Computed values

amorphous In-Ga oxide (In:Ga = 1:1), O atom (bonded to 1 In and 2 Ga; 3.28 Å from the defect) at an O vacancy with one H 3.3 Å away (charge -1; as H on metal; the missing O was bonded to 1 In and 2 Ga; the metals nearest to the vacant site are In at 1.5 Å, Ga at 1.7 Å, Ga at 2.7 Å, Ga at 3.5 Å and In at 3.7 Å) by r2SCAN (remark: not checked against measurements; a learned potential made the glass; metals trap two of the electrons, and in HSE06 such forms are almost never as stable as charge +1; without the cell's charged background, about 0.2 eV higher per unit of positive charge; with the core hole its sign may differ) → initial-state O 1s core-level binding energy shift relative to the O average in the defect-free film -0.44 eV, defect-induced initial-state shift in the O 1s binding energy of the same atom 0.02 eV
hydroxyl-covered monoclinic ZrO2(001) with 7.5 bridged OH groups per nm², band of the O-H stretch of hydrogen-bonded OH bonded to two Zr (the lower in wavenumber of 2 such; one mode per cell) at the reacting site after the step O-H* + MoO2Cl2 → O-MoO2Cl* + HCl, A_cell = 1.1 nm² by PBEsol (remark: such values missed their lab check in r2SCAN+rVV10; the product may have lower forms) → wave number (harmonic) 2825 1/cm
Si(100)-(2×1), with one NH2 and one H on each dimer, and every NH2 on the same side of the row, band of the Mo-Cl stretch of Cl bonded to Mo (mixed with the wag of NH2 bonded to Si; motion of the slab's own bonds; 2 modes per cell) at the reacting site after the step N-H* + MoO2Cl2 → N-MoO2Cl* + HCl, 1.2 nm² cell by PBEsol (remark: the product may have lower forms) → ⟨d⟩ of the stretching bonds 2.269 Å
wurtzite AlN, defect pair of a N vacancy and C incorporated on the N sublattice (VN–CN), charge 0, Cs symmetry, atom: the defect's C, with 4 Al as neighbours by HSE06 at r2SCAN's lattice → Einstein frequency along the stiffest axis (all other atoms fixed) 808 1/cm
interstitial O in non-crystalline In-Zn oxide of metal ratio In:Zn = 5:1, at the position where it settles into a peroxide moiety at charge 0, one O threefold coordinated by In at 2.19, 2.20 and 2.64 Å, the other twofold at 2.13 and 2.29 Å by r2SCAN (remark: a learned potential made the glass; not checked against measurements, and a related check on crystals missed; the RPA puts such levels lower in energy; one site in one model; includes a lasting rearrangement of the glass) → transition level ε(0/2-) measured down from the CBM 0.39 eV
m-HfO2, defect pair of Lu incorporated on the Hf sublattice and F incorporated on the O sublattice (LuHf–FO), charge -1, spin 1/2, on the O site with 3 Hf at a mean 2.08 Å, about C1 symmetry, nucleus: Hf with 7 O at 2.05 to 2.24 Å, 3.38 Å from the atom with the most spin by DD-PBE0 on HSE06 geometries (remark: hardly checked against measurements for such a metal; the orbital term is left out, and may be large; the isotropic part lacks core polarization) → A_iso(¹⁷⁷Hf) 19.2 MHz, dipolar ¹⁷⁷Hf hyperfine coupling constant T (A∥ = a_iso + 2T) -0.99 MHz
4H-CSi (P63mc), defect pair of a Si vacancy and As incorporated on the Si sublattice (VSi–AsSi), h and k Si sites, moment 3 μB for q = 0 and 2 μB for q = -1, metastable structure for q = -1 by HISS (remark: the same atoms are lower as another defect; the spin is unsure) → ΔQ in the one-dimensional configuration coordinate diagram (0/-1) 0.89 amu^½ Å, ΔR_max between charge states 0 and -1 0.09 Å
BH2(ads) on Ir(211) at a preadsorbed hfac coverage of 1.6 nm⁻², 1.82 nm² cell, hfac: hexafluoroacetylacetonate by RPBE//rev-vdW-DF2 (remark: the same calculation in rev-vdW-DF2 missed its lab check on clean surfaces; an adsorbed state may be short-lived) → formation energy relative to BH3(g) and H2(g) -1.65 eV
clean (111) surface of rhodium, band of the antisymmetric deformation of CH3 bonded to two Rh (the lower in wavenumber of 2 such; one mode per cell) at the reacting site after the step OMe* → O* + CH3* (earlier: OMe is adsorbed alone), A_cell = 1.0 nm² by r2SCAN+rVV10 (remark: such values missed their lab check in r2SCAN+rVV10; the product may have lower forms) → wave number (harmonic) 1253 1/cm, harmonic wavenumber with deuterium substituted for hydrogen 909 1/cm
a-GaZnO (Ga:Zn = 2:1), Zn atom (bonded to 4 O at 1.98 to 2.02 Å), quenched, defect-free, sample ID 7 by HSE06 on r2SCAN geometries (remark: such values missed their lab check; a learned potential made the glass) → C_Q(⁶⁷Zn) 11.6 MHz
α-cristobalite SiO2(101) with 4.9 single silanols per nm², reaction O-H* + SnMe(NMe2)3 → O-SnMe(NMe2)2* + HNMe2 (first ligand exchange), 1.63 nm² cell by r2SCAN+rVV10 (remark: so low a frequency is only rough) → lower bound on the magnitude of the TS imaginary frequency 41 1/cm
bare NiSi(010), in the setting Pnma, whose b is the shortest axis, Ti atom (bonded to 4 O, and to 2 Ni of the surface) of intact adsorbed Ti(OMe)4, coverage 0.89 per nm² by PBEsol ΔSCF on r2SCAN+rVV10 geometries (remark: its lab check passed, but had no case like this; the thin slab distorts; the surface is metastable, as it has a lower form; partly dissociated, with a bond stretched by over 18%; its calibration, in a metal, may not carry over; less sure for a transition metal in a compound) → Ti 2p3/2 BE (vs. EF, one-point calibration to experiment) 455.40 eV